First-principles data

| Formula | Space group | System | Theory | Remark | Result | measured |
|---|---|---|---|---|---|---|
| one Ti atom on free-standing monolayer 1T-PtSe2 with one Se vacancy in the upper face | - | - | rev-vdW-DF2 on r²SCAN+rVV10 geometries | not checked against measurements | activation energy for passing through the sheet from above, starting from the landing site 2.76 eV; Ea for penetration of the sheet from below, from the landing site 0.17 eV | - |
| reaction Si(CH3)2(N(C(CH3)(NCH3))(CH3))* → Si(CH3)(N(C(CH3)(NCH3))(CH3))* + CH3* on Ni(111) | - | - | optB88-vdW//rev-vdW-DF2 | not checked against measurements | ΔE_rxn (species adsorbed separately) 0.15 eV | - |
| cubic AlRh | Pm3̄m | isolated 2.32 nm thick (110) slab, conduction along [001] at 300 K, 11 atomic planes thick | PBEsol + non-self-consistent spin-orbit coupling on rescaled r²SCAN geometries | not checked against measurements | Sharvin conductance per unit width 15.2 G₀/nm; ballistic conductance normalised to cross-sectional area 0.510 ×10¹⁵ S/m²; ballistic conductance per unit area normalised by its bulk value 1.07; conductivity normalised by its bulk value at the same constant τ 0.887 | - |
| rutile TiO2 with 1 Al for Ti and 1 F for O in 8 formula units | - | lowest arrangement found, (001) film at -2% biaxial strain, space group Cm, the ideal rutile cell's axes a ≤ b, single domain at 0 K and fixed strain | LDA | the same calculation in r2SCAN+rVV10 missed its lab check; undoped rutile TiO2 comes out much too soft | minimum eigenvalue of the total (electronic + ionic) dielectric tensor 63.6; middle eigenvalue of ε_static 87.1; highest principal value of the static permittivity tensor 103 | - |
| amorphous In-Ga-Zn oxide (In:Ga:Zn = 1:3:6) | - | Zn atom (neighbours O at 1.88, 1.93 and 2.04 Å; H at 1.74 Å; nearest metal Zn at 2.96 Å; 1.74 Å from the defect) at interstitial H (charge 0; as H on metal; nearest metals Zn at 1.7 Å, Zn at 1.7 Å, Ga at 2.8 Å, Zn at 2.8 Å and Zn at 3.1 Å) | LAK on r²SCAN geometries | a learned potential made the glass; the structure isn't a minimum in HSE06; the isotropic part lacks core polarization; this form is never the stable one in HSE06 | isotropic ⁶⁷Zn hyperfine coupling constant -59.3 MHz; smallest-magnitude principal component of the zinc-67 hyperfine interaction -48.8 MHz; ⁶⁷Zn hyperfine tensor eigenvalue of second-largest magnitude -51.8 MHz; ⁶⁷Zn hyperfine tensor eigenvalue of greatest magnitude -77.4 MHz | - |
| Si | - | Au_Si defect, defects of charge -1, ignoring scattering from mobile carriers | r²SCAN + T-matrix and Boltzmann transport | this method missed its lab check on dopants that give free carriers; rough, as its electronic state depends on the k-points; sensitive to a small gap between the defect's levels | κph (T = 300 K, n_def = 1 × 10¹⁷ cm⁻³) 161 W m⁻¹ K⁻¹; phonon thermal conductivity at room temperature and a defect density of 1 × 10¹⁸ cm⁻³ 146 W m⁻¹ K⁻¹; phonon thermal conductivity at room temperature and a defect density of 1 × 10¹⁹ cm⁻³ 104 W m⁻¹ K⁻¹; phonon thermal conductivity at room temperature and a defect density of 1 × 10²⁰ cm⁻³ 43.3 W m⁻¹ K⁻¹ | - |
| interstitial S at the asymmetric 70° grain boundary (10 -6 -4 1)/(8 -6 -2 -9) in hcp Ru | - | site ranked 55 of 76 from the most stable by a learned potential, 0.99 solute atoms per nm² | PBEsol + Landauer transport | the same calculation in r2SCAN missed its lab check on pure metals' clean boundaries | RA_doped − RA_clean 0.121 fΩ m²; resistance-area product 0.884 fΩ m²; mean probability of electron backscattering into the (10 6̄ 4̄ 1) grain for incidence from that grain 55.4 %; mean probability of electron backscattering into the (8 6̄ 2̄ 9̄) grain for incidence from that grain 60.8 %; Landauer G/A 0.6578 ×10¹⁵ S/m² | - |
| cyclo[CH2CH2CH2CH2CH] adsorbed on Mo(110) | - | - | optB88-vdW//rev-vdW-DF2 | the same calculation in rev-vdW-DF2 missed its lab check | energy of formation from CH₄(g) and H₂(g) 2.99 eV | - |
| gas-phase dissociative ionization e⁻ + B(vinyl)Cl2 → B(vinyl)Cl + Cl⁺ + 2 e⁻ | - | - | ωB97M-V//ωB97X-D3(BJ) | not checked against measurements | thermochemical onset at 0 K 18.29 eV | - |
| amorphous gallium zinc oxide with an atomic Ga:Zn ratio of 1:2 | - | 16 non-hydroxyl O atoms (those within 4 Å of the defect) at interstitial H (charge +1; as a hydroxyl; nearest metals Ga at 2.4 Å, Zn at 2.5 Å, Zn at 2.5 Å, Zn at 2.6 Å and Zn at 2.8 Å) | r²SCAN | not checked against measurements; a learned potential made the glass; includes a lasting rearrangement of the glass; without the cell's charged background, about 0.2 eV higher per unit of positive charge | mean O 1s binding energy shift in the initial-state approximation, relative to the same atoms without the defect 0.11 eV | - |
| bare C54-TiSi2(001) | - | F atom (in C4F5; bonded to C; F-C 1.33 Å) of reacted octafluorocyclobutane (split into F (on Ti), C4F5 (on Ti) and 2 × F (on Si and Ti)), coverage 0.64 per nm² | RPBE ΔSCF on r²SCAN+rVV10 geometries | not checked against measurements; the thin slab distorts; the surface is metastable, as it has a lower form; other products may be lower | ΔEB(F 1s) relative to C-bonded F in C₄F₈ gas with the surface's pre-adsorption work function added -3.80 eV | - |
| tetragonal Al₂Cu | I4/mcm | isolated 1.84 nm thick (110) slab, 17 atomic planes, both surfaces truncated at the Al plane 1.35 Å above the next Al plane | r²SCAN | - | relaxed interlayer spacing d_1,2 (layers numbered from the top) 1.230 Å; relaxed interlayer spacing d_2,3 (layers numbered from the top) 0.911 Å; relaxed interlayer spacing d_3,4 (layers numbered from the top) 0.701 Å | - |
| TiSi | Pnma | Ti vacancy | RPBE + dilute-defect thermodynamics | not checked against measurements | low-temperature effective formation energy at exact stoichiometry 2.06 eV | - |
| the gas-phase dissociative ionization e⁻ + MnF3 → MnF2 + F⁺ + 2 e⁻ | - | - | r²SCAN-D4//ωB97X-D3(BJ) | not checked against measurements | thermochemical onset at 0 K 21.13 eV | - |
| CH₃CH₂CH adsorbed on Ru/Si-terminated CsCl-type RuSi(110) | - | - | rev-vdW-DF2 | - | Bader charge on the adsorbate (net) -0.89 e; work function shift on adsorption at 1 adsorbate per 0.97 nm² -0.44 eV; highest-frequency harmonic mode of the adsorbate 3012 cm^-1 | - |
| F atom elimination from MoH₂F upon gas-phase electron capture to leave the MoH₂⁻ anion | - | - | CCSD(T)//ωB97X-D3(BJ) | not checked against measurements | thermochemical onset at 0 K 4.11 eV | - |
| AlN(10-10), with one F on each top Al and one H on each top N, after adsorbing 8.6 HF per nm² | - | A = 0.93 nm² per surface cell | rev-vdW-DF2//r²SCAN+rVV10 | a rebuilt layer, which a real surface needn't reach | surface-modification-induced change in vacuum level relative to the electrostatic potential at the slab center -1.08 eV | - |
| SnS monolayer (SnS structure type) | - | under +2% uniaxial strain along the armchair direction, zigzag lattice constant fixed, relaxed from a polar initial structure | r²SCAN | not checked against measurements | a_armchair 4.575 Å; lattice parameter in the zigzag direction 3.946 Å; thickness from atomic positions (z_max − z_min) 2.92 Å; in-plane polar displacement of the cations along the armchair (AC) direction 0.561 Å; 2D in-plane polarisation 404 pC/m; metal-ion effective charge averaged over its polar off-centering 4.1 e | - |
| 1,3-dimethylimidazol-2-ylidene adsorbed on W(110), with half a layer of O in threefold hollows (2×1) | - | intact molecule, surface coverage 0.88 nm^-2 | vdW-DF2 | - | shortest bond from adsorbate C to surface W 2.39 Å | - |
| gaseous sulfuryl chloride (SO2Cl2) | - | O atom (bonded to S; one of 2 alike), isolated gas-phase molecule | r²SCAN+rVV10 | - | d(O–S) 1.42 Å | - |
| interstitial molecular N₂ in amorphous indium zinc oxide (In:Zn = 5:1) | - | void-adjacent site where it sits as molecular N₂ in charge state 0, neither N bonded to a metal, EF at the CBM, relative to N₂ gas | HSE | a learned potential made the glass; not checked against measurements; without dispersion; one site in one model | E_form, charge state 0 1.61 eV | - |
| hexagonal RuHfP | - | - | r²SCAN | the lattice has imaginary phonons at 295 K in one or more functionals | a-axis lattice constant 6.3974 Å; c lattice constant 3.7801 Å | a = 6.414, c = 3.753 Å (ordered Fe2P type) |
| near-interface regular In–O bond, a-HfO₂ on a-InGaZn₄O₇ | - | 0.7 Å into the amorphous InGaZn4O7 from interface 2, total charge 0, reaction: among the atoms of In-O + H2O, a step that breaks Zn-O, O-Hf, Hf-O, Hf-O and O-H and forms In-O, Zn-O, Hf-O and O-H | r²SCAN | one path at one site in one model; a more direct path may be much lower; only H's modes are counted; not checked against measurements | zero-point energy correction to the forward activation energy, with hydrogen -0.047 eV; ZPE correction to the forward barrier (D) -0.033 eV; ZPVE correction to the reverse reaction barrier with H -0.028 eV; zero-point vibrational energy correction to the reverse activation barrier, deuterium isotope -0.020 eV; zero-point energy of the products minus that of the reactants, with hydrogen -0.019 eV; change in reaction energy due to zero-point energy, deuterated -0.013 eV | - |
| reaction Ti(N(CH3)2)2NCl* → Ti(N(CH3)2)2N* + Cl* on N/Ti-terminated TiN(100) | - | - | optB88-vdW//rev-vdW-DF2 | this method puts whole depositions too far uphill | ΔE_rxn (species adsorbed separately) 0.59 eV | - |
| a shorted capacitor of tetragonal (P4mm) KNbO3 (001) between TiC(001) electrodes | - | 16 cation planes thick, ending in NbO2 below and KO above, rock-salt TiC strained to fit the film, abrupt single-domain model, polarized toward the top interface, at the interface that the polarization points away from | r²SCAN+rVV10 | not checked against measurements; the electrode is strained by up to 8.1% | O(film)–Ti(electrode) contacts per unit interface area 12.7 per nm²; minimum O(film)–Ti(electrode) interatomic distance d_min 2.18 Å; mean separation of film O and electrode Ti atoms in contact across the interface 2.19 Å; Nb(film)–C(electrode) contacts per unit interface area 6.3 per nm²; minimum Nb(film)–C(electrode) interatomic distance d_min 2.20 Å; mean separation of film Nb and electrode C atoms in contact across the interface 2.20 Å | - |
| the reaction SiH2I2* → SiHI2* + H* on Si-terminated MnP-type RhSi(011) (axes b < a < c) | - | - | r²SCAN+rVV10//rev-vdW-DF2 | not checked against measurements | ΔE_rxn (species adsorbed separately) -1.56 eV | - |
| aqueous conversion of [Ca(C2O4)(H2O)6] (square antiprismatic, singlet, ligand bound by 2 carboxyl O) to [Ca(C2O4)(H2O)5] (capped trigonal prismatic, singlet, ligand bound by 2 carboxyl O) | - | balanced by liquid water; ligand, in any protonation state: oxalate | ωB97M-V/SMD//B3LYP-D4 with 12 explicit outer waters and a learned potential's vibrations | not checked against measurements; unsure by about 10 kJ/mol | standard Gibbs energy difference (products − reactants) at 25 °C 15.0 kJ mol⁻¹ | - |
| fragmentation of surface-bound SiCl₃N(C(CH₃)(NCH(CH₃)₂))(CH(CH₃)₂) into surface-bound SiCl₂N(C(CH₃)(NCH(CH₃)₂))(CH(CH₃)₂) and one Cl adatom on silicon-terminated CoSi₂(111) | - | - | RPBE//rev-vdW-DF2 | not checked against measurements; a lower, chelated state may have been missed | ΔE_rxn (species adsorbed separately) -0.63 eV | - |
| gas-phase reaction BMe2(OH) → BMe2 + OH | - | - | ωB97M-V//PBE0-D3(BJ) | not checked against measurements | BDE_298 626.6 kJ mol⁻¹; Gibbs free energy change of the reaction at 298 K and 1 bar 578 kJ mol⁻¹; Gibbs free energy change of the reaction at 500 K and 1 bar 544 kJ mol⁻¹; Gibbs free energy change of the reaction at 700 K and 1 bar 509 kJ mol⁻¹ | - |
| [112̄] symmetric tilt boundary Σ83 (735) in face-centred cubic aluminum | - | - | GGA-PBEsol | not checked against measurements | work of separation into two free surfaces 1.68 J/m^2 | - |
| α-cristobalite SiO2(101) with 4.9 single silanols per nm² | - | reaction O-AlMe2* + OH → O-AlMe(OH)* + Me (ligand's substitution by a radical; following O-H* + AlMe3 → O-AlMe2* + CH4; the grafted Al is bonded to one O and one OH of the surface), 1.63 nm² cell | HSE06-D3(BJ)//r²SCAN+rVV10 with a ωB97M-V cluster correction | not checked against measurements; an electron probably moves on adsorption; the surface has already gained unpaired spins | adsorption energy E_ads of the reactant (negative = exothermic) -2.05 eV | - |
| hexagonal NiHf₆Sb₂ | P6̄2m | at the r2SCAN equilibrium geometry | r²SCAN + spin-orbit coupling + Boltzmann transport with a constant mean free path | the same calculation in r2SCAN missed its lab check; so anisotropic that a polycrystal's value can lie far from the mean | apparent carrier conc. n_Hall at 295 K (from magnitude of avg. RH) 0.268 ×10²² cm⁻³ | - |